DFT results

- Bi on W's site in amorphous W2N, mean over sites: r2SCAN meta-GGA (remark: a learned potential made the glass) net Bader charge of Bi -0.15 e, atomic volume of Bi from Bader analysis 19.9 Å3, local moment on the Bi atom 0.0 Bohr magnetons, minimum interatomic distance to Bi 2.62 Å
- single Bi atom on unsupported 1H-phase MoS2 monolayer with a Mo vacancy and three of the S atoms bonded to it also missing, cut from the upper face, in its adsorbed configuration, reached from the upper face: r2SCAN+rVV10 net Bader charge of Bi 0.46 e, Hirshfeld moment on Bi 0.05 Bohr magnetons, total magnetisation 1 Bohr magnetons, shortest Bi-Mo distance 2.84 Å
- cubic Ge [Fd-3m, No. 227], Bi on Ge's site at the coherent twin boundary on (111), net charge 0, dopant plus its carrier, as at high doping levels: r2SCAN (VASP) Bader charge on Bi at the site closest to the fault plane 0.0 e, minimum Bi–Ge separation for the site nearest the fault plane 2.701 Å, distance of the Bi atom from its nominal position when occupying the site nearest the fault plane 0.01 Å, QTAIM charge of Bi at a site remote from the fault 0.1 e, shortest nearest-neighbour distance d(Bi–Ge) at a site remote from the fault 2.698 Å, distance of the Bi atom from its ideal site in the bulk-like region far from the fault 0.00 Å
- interstitial Bi atom in organosilicate glass (SiCOH) with CH3:Si = 1:1, charge state q = +2, lowest-energy site per supercell, averaged over supercells: r2SCAN meta-GGA (remark: the glass is a bond-switching model) net Bader charge of Bi 1.47 e, total magnetisation 1 Bohr magnetons